DFT results

MgSO4 (Pmn21) | DFT (PBEsol) | shear modulus (Hill average): 46.41 GPa | Young's modulus (Hill average): 116.2 GPa | Poisson's ratio (Hill average): 0.252 | longitudinal speed of sound in a polycrystal: 6.708 km/s | transverse speed of sound in a polycrystal: 3.860 km/s
Sc3Rh2In3 (P-62m) | TM | calculated band gap: 0.00 eV